{"formula": "ZnTi₂Ge₃", "sg": "Amm2, No. 38", "case": "-2% equibiaxial strain in (100)", "xc": "r2SCAN+SOC", "V/N [Å³/atom]": 15.3}
{"formula": "Ga₂Cu₂YLa", "sg": "P3̄m1, No. 164", "xc": "rev-vdW-DF2", "N(E) within ~0.2 eV of EF [states/eV per atom]": 0.857}
{"formula": "Cu₂ZrSiGe", "sg": "Cmcm, No. 63", "xc": "LDA", "ΔEf [eV per atom]": -0.45}
{"formula": "Al₂CuNi₃", "sg": "P4/mmm, No. 123", "xc": "optB86b-vdW", "V/N [Å³/atom]": 11.6}
{"formula": "Al₂Mg₃O₆", "sg": "R3m, No. 160", "xc": "DSH", "calculated min. direct gap [eV]": 7.435}
{"formula": "NbTaLu₂O₈", "sg": "I4̄, No. 82", "xc": "HSE06+BSE", "remark": "doubtful", "electron–hole binding energy of the lowest direct excitonic state [eV]": 0.920, "energy of the first bright exciton [eV]": 5.220, "589 nm refractive index with excitonic contributions included": 2.215}
{"formula": "BaPdCuSi", "sg": "R3m", "xc": "r2SCAN+SOC", "calculated bandgap energy [eV]": 0.00}
{"formula": "HfCo2Ga", "sg": "Fm-3m", "case": "-3% uniaxial strain along [111]", "xc": "HSE12", "remark": "doubtful", "V/N [Å³/atom]": 14.6}
{"formula": "Ti3Sn", "sg": "Pm-3m", "case": "-0.5% uniaxial strain along [111]", "xc": "WC", "remark": "doubtful", "Fermi-surface average of vF [10⁵ m/s]": 1.850}
{"formula": "NiHfSi₂", "sg": "P4/nmm, No. 129", "xc": "PBEsol", "min. optical phonon freq. at Γ (imag. as negative) [1/cm]": 110.4, "phonon-induced electrical resistivity parallel to the basal plane at room temperature [μΩ-cm]": 17.81, "ρc (phonon-limited, 300 K) [μΩ-cm]": 31.89, "electron-phonon coupling constant λ": 0.297, "electronic mean free path ℓ at room temperature [nm]": 6.910}
{"formula": "WZrTa₂C₂", "sg": "P3m1, No. 156", "case": "at the lattice parameters of Ta₂NbWC₂", "xc": "r2SCAN", "remark": "doubtful", "phonon-induced electrical resistivity parallel to the basal plane at room temperature [μΩ-cm]": 30.22, "ρc (phonon-limited, 300 K) [μΩ-cm]": 57.97, "electron-phonon coupling constant λ": 0.124, "electronic mean free path ℓ at room temperature [nm]": 16.73}
{"formula": "SnHfSe₂Te₂", "sg": "C2/m, No. 12", "xc": "rVV10", "min. optical phonon freq. at Γ (imag. as negative) [1/cm]": 19.38}
{"formula": "AlGaCuHf", "sg": "Pmmm, No. 47", "xc": "r2SCAN", "V/N [Å³/atom]": 15.7}
{"formula": "ScGe₂SbSe₄S", "sg": "Cm, No. 8", "xc": "LDA", "conduction-band effective mass [m_e]": 0.23}
{"formula": "Tl₂NaKI₄", "sg": "P2/m, No. 10", "case": "uniaxial strain ∥ [100]: +1.5%", "xc": "LAK", "calculated bandgap energy [eV]": 3.27}
{"formula": "Ba₅Sb₂OSe", "sg": "P4/mmm, No. 123", "xc": "MACE-MPA-0 (machine-learned potential)", "isotropic shear modulus μ (Hill approximation) [GPa]": 18.69, "E_VRH [GPa]": 47.00, "C11 [GPa]": 61.54, "C12 [GPa]": 16.83, "C13 [GPa]": 17.48, "C33 [GPa]": 63.93}